Mg on Ga's site next to S on O's site in β-Ga2O3 (C2/m) (charge 0, spin 1/2, on the O site with 3 Ga at a mean 1.91 Å and the Ga site with 6 O at a mean 2.00 Å, about C1 symmetry, nucleus: Mg with 5 O at 1.97 to 2.14 Å and 1 S at 2.55 Å, part of the defect, 2.55 Å from the atom with the most spin) was studied in DD-PBE0 on HSE06 geometries (remark: this charge is never the stable one), where its ²⁵Mg quadrupolar coupling constant CQ equals 7.22 MHz and its spin-up minus spin-down electron count in the atom's Voronoi cell equals 0.036 electrons.
Within r2SCAN, an O atom (bonded to 4 Zn; 3.27 Å from the defect) at an O vacancy with one H 2.7 Å away (charge -1; as H on metal; the missing O was bonded to 4 Zn; the metals nearest to the vacant site are Zn at 1.6 Å, Zn at 1.7 Å, Zn at 1.7 Å, Zn at 2.8 Å and Zn at 3.1 Å) in amorphous oxide of In and Zn in the atomic ratio 1:5 (remark: not checked against measurements; a learned potential made the glass; metals trap two of the electrons, and in HSE06 such forms are almost never as stable as charge +1; without the cell's charged background, about 0.2 eV higher per unit of positive charge; with the core hole its sign may differ) is found to have an O 1s BE shift (initial state only) vs. mean O BE of the defect-free film of 0.09 eV and an O 1s binding energy shift in the initial-state approximation, relative to the same atom without the defect of -0.09 eV.
Within r2SCAN, H interstitial in an amorphous In-Y mixed oxide (In:Y = 5:1 by moles of metal) (charge -1, hydroxyl O bonded to In at 2.18 Å and Y at 2.42 and 2.69 Å, next O at 1.83 Å from H) (remark: a learned potential made the glass; this method's wavenumbers just missed their lab check) is found to have a calculated harmonic O-H stretch frequency of 3388 cm⁻¹, an O-H bond length of 0.983 Å and a Bader charge of H of 0.59 e.
Within PBEsol on HSE06 geometries, Ga on Al's site next to Ge on Al's site in alpha-Al2O3 (R-3c) (charge 0, spin 1/2, about C3 symmetry, nucleus: Al with 6 O at 1.84 to 1.98 Å, 2.85 Å from the atom with the most spin, mean of 3 alike) (remark: this charge is never the stable one) is found to have a ²⁷Al CQ of 2.06 MHz and a spin-up minus spin-down electron count in the atom's Voronoi cell of -0.001 electrons.
Within HSE06 ΔSCF on r2SCAN+rVV10 geometries, an F atom (bonded to C, and to Hf of the surface) of intact adsorbed CHF3 on clean (-111)-oriented monoclinic HfO2 surface (adsorbed at an areal density of 0.76/nm²) (remark: not checked against measurements) is found to have a F 1s core-level shift (CLS) from the line of F bound to C in gas-phase CHF3 of -0.74 eV.
An ordered monolayer of the thiol C12H26S (R-SH → RS* + ½ H2, R = dodecyl) on clean Cu(110) (coverage 4.46 molecules nm⁻², 2 per surface cell) was studied in r2SCAN+rVV10 on rev-vdW-DF2 geometries (remark: this kind of calculation missed its lab check; without the metal adatoms that real thiolates bind; such changes were mostly too negative; a thicker slab binds a little more weakly), where its change in work function after coating (Δφ) equals -0.69 eV.
Within ωB97M-V/SMD//B3LYP-D4, the second intermediate of the Ge(OH)–OGeOH cluster (modelling GeO) during acid hydrolysis of its Ge–O bond with H3O⁺ in water (3 further explicit waters, etchant at 1 mol/L, associative path; at this point: adduct) is found to have a Wiberg bond order (WBO) of the germanium–oxygen bond to the leaving group of 0.49, an intrinsic atomic orbital (IAO) charge on the Ge center of 0.92 e and a charge of the departing O atom in the intrinsic atomic orbital basis of -0.76 e.
Within r2SCAN, an In atom (bonded to 6 O; 2.57 Å from the defect) at interstitial H (charge -1; as a hydroxyl; nearest metals In at 2.6 Å, In at 2.6 Å, Zn at 2.8 Å, In at 2.9 Å and Zn at 3.1 Å) in a-InGaZnO (In:Ga:Zn = 2:1:2) (remark: such values missed their lab check, which had only other elements; a learned potential made the glass; it may ionize in a larger cell; metals trap two of the electrons, and in HSE06 such forms are almost never as stable as charge +1) is found to have a ¹¹⁵In C_Q of -194 MHz and a ηQ of 0.66.
Within HSE06 on r2SCAN geometries, Sn_Ga at the Ga core of the vacancy-type Frank partial dislocation in gallium(III) arsenide (GaAs) (F-43m) (Burgers vector b = 1/3⟨111⟩, dislocation line ∥ ⟨110⟩, stacking fault plane (111), most stable core found, defect spacing along the line 16.0 Å) (remark: not checked against measurements; includes the potential of a charged line, which depends on the cell) is found to have a (+1/-1) transition level above the bulk valence band maximum for the defect at the dislocation core of 0.91 eV.
Within r2SCAN, one H atom captured in an O vacancy in a-GaSnZnO_x (Ga:Sn:Zn = 1:2:4) (q = 0, H–Ga = 1.59 Å, H–Zn = 2.04 Å, nearest O at 2.65 Å from H) (remark: a learned potential made the glass) is found to have a Bader charge of H of -0.40 e.
Within r2SCAN+rVV10, an As_Se center in Ge4SeS3 (P-1) (alloy with an ordered atomic arrangement) is found to have an unpaired electron count at charge 0 of 1, an unpaired electron count at charge -1 of 0.0 and a m_loc(As), q = 0, PAW-sphere projection of 0.17 μB.
Within LDA on r2SCAN+rVV10 geometries, a Pca2_1 ZrO2 (101) slab in vacuum (8 cation layers) (polar axis: c, surface substitution: one O by 2 F, substitutions per face: 3, cell area: 37 Å²) (remark: not checked against measurements; includes the effect of the field from its faces' net charge; the bare film is only metastable; it may have no barrier to the lower form; only metastable) is found to have a formation energy of the F-substituted slab from the clean slab and HF with loss of H2O, per O replaced by 2 F (negative if favourable) of -2.270 eV.